When trigonal InGaN2 [P3m1, #156] is calculated with GFN1-xTB (tight binding) (remark: without LO-TO splitting), the highest zone-center phonon frequency is 466 cm-1.
We ran r2SCAN meta-GGA on monoclinic PbHg5S3Se3 [Cm, #8] and found that its density is 7.362 g/cm³, its mean distance to the nearest neighbour is 2.610 Å, its lattice constant a is 15.63 Å, its lattice constant b is 4.325 Å, its lattice constant c is 10.51 Å and its β of the conventional cell is 101.6 °.
When monoclinic CdGeSi2O7 [C2, #5] (on the lattice of CdSnSi2O7) is calculated with DFT (PBEsol), the mean distance to the nearest neighbour is 1.746 Å and the mean distance from the Ge site to its 6 nearest neighbours is 1.978 Å.
When MgGeZnO3 [P3m1] is calculated with DFT (PBEsol), the lowest optical phonon at the zone centre (negative if imaginary) is -29.34 cm⁻¹.